rhombohedral CN2Pb (R-3m, #166)
functional: r²SCAN+rVV10
shear modulus: 16 GPa
Young modulus: 44 GPa

tetragonal AgNbPd6 (P4/mmm, #123)
functional: r²SCAN
shear modulus: 63 GPa
Young modulus: 168 GPa